First-principles data

NpRh2Sb2 (space group I4/mmm) / GGA-PBE / net magnetic moment μ: 0.00 Bohr magnetons per atom
Na3CoO3 (space group P-1) / r²SCAN / calculated density: 3.08 g cm⁻³ / decomposition energy (negative if stable): -10 meV atom⁻¹ / atomisation energy per atom: 3.85 eV atom⁻¹
CsFeF4 (space group I-42m) / r²SCAN / heat of formation: -2.70 eV atom⁻¹
Cs3NiO2(O2)2 (space group P-1) / r2SCAN+U / calculated smallest direct gap: 0.65 eV